First-principles data

α-Al2O3(0001) slab with a fluorinated surface holding 10.2 F per nm², top Al atom (originally bonded to 3 F and 3 O) carrying 2 py (py = pyridine), for a reconstructed variant of the surface, lateral cell area 1.37 nm² by r²SCAN+rVV10 (remark: a state may be metastable; the starting site has a lower form; the surface has many rebuilt forms, and lower ones may exist) → Bader charge of the Al atom 2.58 e, total Bader charge of the ligands 0.16 e, outward displacement of the Al atom 0.81 Å, length of the Al atom's shortest bond to the surface 1.71 Å, number of the Al atom's remaining bonds to the surface 3